Computed values

crystal	space group	theory	result
Rb2ZrAs2 (rubidium zirconium arsenide)	P-3m1	r²SCAN+rVV10	volumetric mass density 3.82 g/cc; E_hull (compound itself excluded from the hull) 165 meV atom⁻¹; E_coh 3.45 eV per atom; density of states at the Fermi level 0.40 per eV per atom
KYZnTe3 (potassium yttrium zinc telluride)	Cmcm	r²SCAN+rVV10	volumetric mass density 4.92 g/cc; E_hull (compound itself excluded from the hull) 15 meV atom⁻¹; E_coh 3.68 eV per atom
intermetallic ZrOs	Pm-3m	r2SCAN meta-GGA	volumetric mass density 13.33 g/cc; E_coh 7.53 eV per atom; density of states at the Fermi level 0.179 per eV per atom
intermetallic KHgBi	P-6m2	r²SCAN+rVV10	volumetric mass density 6.75 g/cc; E_hull (compound itself excluded from the hull) 26 meV atom⁻¹; E_coh 1.74 eV per atom; density of states at the Fermi level 0.07 per eV per atom